First-principles data

amorphous 1:3:6 indium-gallium-zinc oxide, Ga atom (bonded to 5 O; 2.38 Å from the defect) at interstitial H (charge +1; as a hydroxyl; nearest metals Zn at 2.4 Å, Ga at 2.4 Å, Ga at 2.5 Å, Ga at 2.5 Å and Zn at 2.6 Å) by LAK on r²SCAN geometries (remark: such values missed their lab check; a learned potential made the glass; includes a lasting rearrangement of the glass; the sign means little, as η is near 1) => ⁷¹Ga NMR quadrupolar coupling parameter C_Q -16.6 MHz
amorphous InGaZnO4 of low density (5.24 g/cm³), Ga atom (bonded to 4 O; 3.21 Å from the defect) at an O vacancy holding one H (charge -1; as H on metal; the missing O was bonded to 1 Ga and 2 Zn; nearest metals Zn at 1.6 Å, Ga at 1.7 Å, Zn at 2.1 Å, Zn at 2.8 Å and Zn at 3.7 Å) by HSE06 on r²SCAN geometries (remark: such values missed their lab check; a learned potential made the glass; it may ionize in a larger cell; metals trap two of the electrons, and in HSE06 such forms are almost never as stable as charge +1) => ⁷¹Ga NMR quadrupolar coupling parameter C_Q -11.4 MHz